Calculated properties

Compound & System & Functional & Remark & Result \\
\hline
interstitial Cl at the Al₀.₂₅Ga₀.₇₅N/GaN(0001) interface & at a coverage of 2.85 × 10¹⁴ atoms cm⁻² & r2SCAN meta-GGA & a nearly equal site gives another shift & segregation energy E_seg from the GaN interior -0.07 eV; segregation energy E_seg from the Al₀.₂₅Ga₀.₇₅N interior -0.09 eV; dopant energy in bulk Al₀.₂₅Ga₀.₇₅N relative to bulk GaN 0.02 eV; change in band lineup (Al₀.₂₅Ga₀.₇₅N minus GaN) 1.11 eV \\
Ga(111) [Cmce]/BaGeO₃(001) [P2₁2₁2₁] & - & r2SCAN+rVV10 with HSE06 band edges & this method failed a lab check: a barrier's change between two metals on one substrate & n-type Schottky barrier 1.02 eV; p-type Schottky barrier 4.49 eV \\